Calculations on Mo2VReS8 (Imm2) (-1.2% biaxial strain in the (010) plane) with r2SCAN+rVV10 yield a direction-averaged hole mass m_h (harmonic mean) of 0.908 m_0.